Q: What does HSE06 on r²SCAN geometries give for an O atom (bonded to 4 In; 3.29 Å from the defect) at an O vacancy (charge 0; the missing O was bonded to 3 In; nearest metals In at 1.5 Å, In at 1.9 Å, In at 2.6 Å, In at 3.0 Å and In at 3.5 Å) in amorphous In-Ga-Zn oxide (In:Ga:Zn = 10:1:1) (remark: such values missed their lab check; a learned potential made the glass)?
A: The ¹⁷O NMR quadrupolar coupling parameter C_Q is -1.92 MHz.

Task: estimate the r²SCAN+rVV10 result for ZrO2 + 6.25 at.% Sr (cation basis), orthorhombic Pbca, antipolar, with 3.12% of O sites empty to balance the dopant charge (stress-free, one quasi-random Zr30Sr2O62 cell).
Answer: V/N_cation 34.27 Å3

Task: estimate the optB88-vdW//rev-vdW-DF2 result for the reaction chd* → cyclo[CH2CHCHCHCHCH]* + H* on Rh(111) (chd: 1,3-cyclohexadiene) (remark: not checked against measurements).
Answer: ΔE_rxn (species adsorbed separately) -0.52 eV

Q: What does rev-vdW-DF2 on r²SCAN+rVV10 geometries give for the reaction B-N + HF → B-F + H-N of one molecule with one B-N bond in amorphous sp²-bonded BN (at one 1.51 Å bond picked for a low product, with the attacked B bonded to 3 N, and the leaving N to 3 B at angles of 105° and 135° to the bond) (remark: the same calculation in r2SCAN+rVV10 missed its lab check on reaction energies; the glass is a bond-switching model; the molecule splits at another bond first)?
A: The ΔEr with respect to the isolated gas molecule and the empty glass host (exothermic if < 0) is -3.54 eV.